| compound | system | theory | remark | result |
|---|---|---|---|---|
| adsorbate-free Ir(111) surface | ordered monolayer of the thiol C18H38S (R-SH → RS* + ½ H2, R = octadecyl), 3.93 molecules/nm², 1 per cell | rev-vdW-DF2 | not checked against measurements | work function of the uncoated surface 5.78 eV |
| Ru(0001) (clean surface) | inhibitor layer of trimethoxy(propyl)silane (bound by Si(nPr)(OMe)3 → SiC6H15O3* + ½ H2), 1.57 nm² of surface per supercell | rev-vdW-DF2//r2SCAN+rVV10 | r2SCAN+rVV10 missed its lab check on layers' densities and losses | saturation coverage (until sites run out or further molecules gain over 1.1 eV less than the first) 1.9 molecules per nm² |